Mn2ZnC(11-20) (R3m), t_film = 7.0 Å by DFT-HSE06 (remark: doubtful: it includes the strain energy of another functional's geometry) => surface energy γ 1.73 J m-2
GaAlAsSb(010) (Pmc2_1), t_film = 7.2 Å by DFT-r2SCAN => surface energy γ 0.51 J m-2
V2Se3(100) (P-1), t_film = 12.3 Å by DFT-r2SCAN (remark: not the ground state) => surface energy γ 0.85 J m-2
LiCdBO3(001) (P-1), t_film = 5.5 Å by rVV10 (remark: doubtful: it includes the strain energy of another functional's geometry) => surface energy γ 0.49 J m-2
Mg2CdZn2Se5(100) (I-4m2), t_film = 4.1 Å by r2SCAN+D4 => surface energy γ 0.45 J m-2
Y2IrNi (P21/m), (010) surface, 4.1 Å film by DFT-r2SCAN => surface energy γ 1.46 J m-2
D019 WIr3(10-10), t_film = 19.0 Å by r2SCAN+D3(BJ)-ATM => surface energy γ 3.47 J m-2
V4InGaC2(11-20) (P-6m2), t_film = 7.4 Å by DFT-PBEsol => surface energy γ 2.74 J m-2
Mn2Rh3Si(010) (Cmmm), t_film = 12.6 Å by DFT-HSE06 (remark: doubtful: it includes the strain energy of another functional's geometry) => surface energy γ 2.02 J m-2
Ti3MoCo2 (P4/mmm), (101) surface, 11.4 Å film by DFT-HSE06 (remark: doubtful: it includes the strain energy of another functional's geometry) => surface energy γ 2.66 J m-2
ordered Sr0.5Ca0.5Sn3(10-11) (R-3m), t_film = 11.5 Å by DFT-r2SCAN => surface energy γ 0.44 J m-2
WRh3 (Pmmn), (001) surface, 14.2 Å film by HSEsol (remark: doubtful: it includes the strain energy of another functional's geometry) => surface energy γ 2.94 J m-2
YSc2S3(11-20) (P-3m1), t_film = 7.4 Å by DFT-PBEsol => surface energy γ 1.14 J m-2
SnPtO4(010) (Cmmm), t_film = 6.6 Å by optB88-vdW (remark: doubtful: it includes the strain energy of another functional's geometry) => surface energy γ 1.09 J m-2
Nb5In2(100) (C2/m), t_film = 9.9 Å by vdW-DF3-opt2 (remark: doubtful: it includes the strain energy of another functional's geometry) => surface energy γ 2.07 J m-2
Pb6S5(110) (C2/m), t_film = 5.9 Å by PET-MAD-S 1.6 (machine-learned potential) => surface energy γ 0.29 J m-2